Computed values

According to r2SCAN+U, Ag2MnF6 (P-3) has a calculated minimum direct band gap of 1.67 eV.